Calculated properties

| crystal | space group | functional | result |
|---|---|---|---|
| triclinic Bi₄Cu₃V₂O₁₄ | P1̄, #2 | r²SCAN | elastic constant (C45) 0.9 GPa; elastic constant (C46) 2.6 GPa; elastic constant (C56) -11.6 GPa |
| orthorhombic Mg₅In₆Sn | Immm, #71 | r²SCAN | resistivity times mean free path along worst axis 13.2 ×10⁻¹⁶ Ω m² |
| orthorhombic In₂ZrF₁₁ | Ibam, #72 | r²SCAN | electrons per atom (filled shells, F 2p) 5.5; band centre from the valence band top (filled shells, F 2p) -1.72 eV |
| triclinic C₂₈H₂₂Cl₂CuN₆O₂S₂ | P1̄, #2 | r²SCAN+rVV10 | effective density of valence states at 300 K 2.1e+20 per cm³; distance to the next valence band of its spin 0.47 eV; distance to the valence top of the other spin 0.53 eV |
| orthorhombic AlCrSe₃ | Pnma, #62 | r²SCAN | electron effective mass 1.70 m_e |
| tetragonal SrPbTe₂ | P4/mmm, #123 | r²SCAN+rVV10 | gap slope with pressure -33.1 meV/GPa; computed gap slope with log volume 1.34 eV; computed least direct gap slope with log volume 1.34 eV; hydrostatic bulk modulus 40.5 GPa |
| YRuAsO | P4/nmm | r²SCAN | elastic constant (C11) 215 GPa; elastic constant (C12) 105 GPa; elastic constant (C13) 77.9 GPa; elastic constant (C33) 127 GPa; elastic constant (C44) 37.7 GPa; elastic constant (C66) 104 GPa |
| CuGaCr4Se8 | F-43m | r²SCAN | shear modulus 38.2 GPa; Young's modulus 98.6 GPa; Poisson ratio 0.29; density 5.59 g/cm³; hydrostatic bulk modulus 78.8 GPa; universal anisotropy index 0.18 |
| orthorhombic Li₅ScPd₆ | Cmmm, #65 | r²SCAN | unscreened plasma energy of free electrons 5.82 eV; least unscreened plasma energy over polarisations 5.15 eV; lowest plasmon 8.57 eV; plasmonic quality −ε1/ε2 at 633 nm 0.31; sunlight absorbed by an opaque piece 34 %; daylight through a 10 nm film 25 % |
| orthorhombic Sc₅Zr₅Bi₆ | Amm2, #38 | r²SCAN | volume 24.2 Å³/atom |
| orthorhombic GaSnF₅ | Immm, #71 | HSE | computed band gap 4.32 eV |
| orthorhombic ordered Mg₀.₆Zn₀.₄ | Immm, #71 | r²SCAN | width of hyperbolic range 0.00 eV; mean interband ε2 from 800 to 2500 nm 57 |